Cs$_4$ClBr$_3$ (space group Pm$\bar{3}$m, cubic) was studied in HSE06, where its V/N equals 48.3 Å³/atom.
WVSi$_2$C$_4$ (space group P3m1, trigonal) was studied in r2SCAN, where its V/N equals 11.2 Å³/atom.